First-principles data

Compound; Symmetry; System; Theory; Result
Ba2F5; R-3m; -; r2SCAN+rVV10; bulk modulus B 65 GPa
TbAl4; Imma, #74; -; DFT (r2SCAN); "spin polarization of the current (negative for minority spin) 0.00 %; smallest unscreened plasma frequency for any polarisation direction 3.20 eV; maximum plasma frequency over all directions 5.13 eV; electron mean free path–resistivity product λρ_0 22.8 10⁻¹⁶ Ω m²; (ρλ)_min (best transport axis) 15.0 10⁻¹⁶ Ω m²; product of bulk resistivity and mean free path along the least favourable axis 31.7 10⁻¹⁶ Ω m²"
Gd3Ni2Si2N3; I4/mmm; neutral N vacancy; DFT (r2SCAN); change in net magnetic moment per vacancy 0.64 μ_B
CoAl2; Fm-3m, #225; -; DFT (r2SCAN); average volume per atom 14.7 Å³ per atom